r2SCAN gives F on O's site in amorphous InGaZnO4 of low density (5.53 g/cm³) (at an O site originally bonded to Zn at 1.98 Å, In at 2.15 Å, In at 2.40 Å, In at 2.40 Å) (remark: a learned potential made the glass; not checked against measurements; one site in one model; in a larger cell the conduction band may take its electrons) a (+1/-1) transition level below the conduction band of -0.81 eV.
r2SCAN+rVV10 gives the ligand transfer F* + SiHCl(CH3)2 → Cl* + SiHF(CH3)2, which hands Cl to the added Al atom (originally bonded to 5 F) on α-AlF3(01-12) with one extra AlF3 formula unit (1.92 nm² cell) a zero-point vibrational energy correction to the barrier from the adsorbed state of -0.03 eV, a zero-point contribution to the energy of the transition state above the separated reactants of -0.02 eV, a zero-point correction to the adsorption energy before reaction of 0.01 eV and a change in zero-point energy from the separated reactants to the separated products of 0.00 eV.
CCSD(T)//ωB97X-D3(BJ) gives electron-impact polar dissociation of TaF gas to F⁻ + Ta⁺ (remark: not checked against measurements; spin-contaminated; an atom's spin-orbit lowering may be too small) a thermochemical threshold at 0 K of 10.29 eV.
r2SCAN+rVV10 gives a 4-atom Pt cluster on graphene (lowest form found, unreacted with the surface) (remark: this method missed its lab check) a binding energy per atom relative to isolated adatoms (positive = bound) of 1.58 eV, an energy to remove one atom from the cluster as an isolated adatom of 2.26 eV, a formation energy per atom with respect to bulk metal of 2.78 eV, an average energy per atom needed to remove all atoms of the cluster from the surface to vacuum as free atoms of 3.33 eV and a dissociation energy into adsorbed 2-atom and 2-atom clusters of 3.30 eV.
rev-vdW-DF2 on r2SCAN+rVV10 geometries gives the reaction Si-CH3 + HF → Si-F + CH4 of one molecule with one Si-CH3 bond in hydrogenated amorphous SiCN with 39 atomic percent hydrogen (simulated as Si36N22C28H54) (at one 1.86 Å bond picked for a low transition state, with the attacked Si bonded to 2 N and 2 C, and the leaving C to 3 H and 1 Si at angles of 110°, 111° and 112° to the bond) (remark: the same calculation in r2SCAN+rVV10 missed its lab check on reaction energies; the glass is a bond-switching model) a net reaction energy (zero at infinitely separated molecule and glass, byproduct evolved as free gas, exothermic negative) of -1.42 eV.
ωB97M-V/SMD//B3LYP-D4 gives HF2⁻ attack on an In(OH)F(H2O)-NHIn(OH)2(H2O) cluster representing InN with In–N bond rupture in aqueous medium (3 further explicit waters, etchant at 1 mol/L, a path on which the metal first binds the new group) (remark: this method missed its lab check; the metal has fewer neighbors than in many solids, so may react far more easily than its film; the metal may hold too few waters; ωB97M-V's barriers on metals are below measured ones; forms with a further bridge, which can be much lower, were left out) a maximum Gibbs energy rise from the reactants or any minimum to a later transition state at 25 °C of 71.2 kJ mol⁻¹ and a common logarithm of the transition-state theory (TST) rate per bond per second in 1 molar etchant at 25 °C of 0.3.
r2SCAN gives an O atom (neighbours Ga at 1.81 Å (which has 3 O), Ga at 1.88 Å (4 O), Ga at 1.97 Å (5 O); 1.96 Å from the defect) at an O vacancy holding one H (charge 0; as H on metal; the missing O was bonded to 3 Ga; nearest metals Ga at 1.6 Å, Ga at 1.7 Å, Ga at 1.9 Å, Zn at 3.2 Å and Ga at 3.3 Å) in amorphous GaZnO_x (Ga/Zn = 5/1) (remark: not checked against measurements; a learned potential made the glass; this form is never the stable one in HSE06) a contact hyperfine parameter for O-17 of -40.8 MHz, an oxygen-17 principal hyperfine parameter A of smallest magnitude of -24.2 MHz, a ¹⁷O hyperfine principal value (intermediate in magnitude) of -24.5 MHz and a largest-magnitude principal component of the oxygen-17 hyperfine interaction of -73.7 MHz.
r2SCAN on r2SCAN+rVV10 geometries predicts that intact adsorbed HCOOH on fluorinated monoclinic HfO2(-111), with 18.3 F per nm² (coverage 0.76 per nm²) (remark: the surface is metastable, as it has a lower form; a bond of the surface opens) has an E_vac(with adsorbate) − E_vac(without adsorbate) of -0.55 eV.
r2SCAN-D4//PBE0-D3(BJ) gives the gas-phase reaction Sb(NEtMe)3 → Sb(NHMe)(NEtMe)2 + C2H4 (remark: not checked against measurements) a ΔH‡_298K for a single step of 243.0 kJ mol⁻¹.
r2SCAN predicts that a Zn atom (bonded to 4 O; 2.45 Å from the defect) at interstitial H (charge +1; as a hydroxyl; nearest metals Zn at 2.4 Å, Zn at 2.5 Å, In at 2.6 Å, In at 2.7 Å and In at 2.9 Å) in amorphous InZnO_x (In/Zn = 2/1) (remark: not checked against measurements; a learned potential made the glass; without the cell's charged background, about 0.2 eV higher per unit of positive charge; with the core hole its sign may differ) has a Zn 1s binding energy shift in the initial-state approximation, relative to the Zn mean in the pristine film of 0.45 eV and an initial-state Zn 1s core-level binding energy shift relative to the same atom in the defect-free structure of 0.14 eV.
LDA predicts that w-AlN:Lu with Lu at 8.33% of cation sites ((0001) film at +2% biaxial strain, one quasi-random Al44Lu4N48 cell, lowest unconstrained path found for polarization reversal in 48 formula units) (remark: not checked against measurements) has a ferroelectric switching barrier of 71.6 meV per formula unit.
ωB97M-V/SMD//B3LYP-D4 with no outer waters predicts that aqueous [Fe(CH2N4)(OH)(H2O)4]²⁺ (octahedral, sextet, ligand bound by 1 ring N, protonated at ring N; ligand, in any protonation state: tetrazolate) has a Wiberg bond index between Fe and the ring N of the ligand of 0.24, a Fe–OH Wiberg bond index of 0.72, a minimum Fe–water Wiberg bond order of 0.16 and a max Wiberg BO for Fe–aqua bonds of 0.22.